DFT results

formula	system	functional	remark	result
amorphous SiO2 surface with 4.1 fluorine atoms per square nanometer	etch step (*O)2SiF2 + H(g) → (*O)SiHF2 + *O• (H• breaking the Si-O back bond, from the Si side), site starting with two Si–F bonds (1.56, 1.58 Å) and two Si–O bonds (1.60, 1.61 Å) on one Si, rupture of the 1.60 Å bond, 1.45 nm² per cell	HSE06-D3(BJ)//r2SCAN+rVV10	this method missed its lab check on barriers; a lower path may exist; one patch of a glass that a learned potential made; one site of one small amorphous model; semilocal DFT tends to lower or remove radicals' barriers; the surface is metastable, as it has a lower form	reaction barrier measured from the adsorbed initial state 2.59 eV; relative TS energy (separated reactants = 0) 2.58 eV; reverse activation barrier 0.63 eV; overall energy barrier (largest rise from any state to a later one) 2.59 eV
CO2 adsorbed on the amorphous Al2O3 surface carrying 7.2 OH per square nanometre	molecular adsorbate, areal density 0.90 nm⁻²	rev-vdW-DF2//r2SCAN+rVV10	not checked against measurements; one small patch, and a learned potential made the glass; the surface is metastable, as it has a lower form; at best metastable, as a reacted form is lower in r2SCAN+rVV10	E_slab+ads − E_slab − E_ads,free -0.42 eV
Si-terminated CoSi2(111) surface with one Si atom at 4.5 Å depth replaced by Ti	-	r2SCAN+rVV10 on rescaled rev-vdW-DF2 geometries	the same calculation in rev-vdW-DF2 missed its lab check on pure metals; the thin clean slab is slightly more stable with its upper planes slid	substitution energy E_sub (Ti on the Si site, elemental solid reference states) 0.00 eV; energy of the impurity at this site relative to the same kind of site 6.1 Å deep (negative means more stable here) 0.04 eV
gas-phase reaction HfCpCl3 + SiH(OSiH3)3 → HfHCpCl2 + SiCl(OSiH3)3	second reactant: a molecular model of a hydride; surface modeled: silica	transition-state theory with Eckart tunneling on PBE0-D3(BJ)//ωB97X-D3(BJ)	not checked against measurements; another of the model's groups binds in the highest saddle, which may lie too low	log10 rate constant (cm3 molecule-1 s-1, 100 °C, high-P limit) -27.3; log10 rate constant (cm3 molecule-1 s-1, 200 °C, high-P limit) -25.3; log10 rate constant (cm3 molecule-1 s-1, 300 °C, high-P limit) -23.9; log10 rate constant (cm3 molecule-1 s-1, 400 °C, high-P limit) -22.9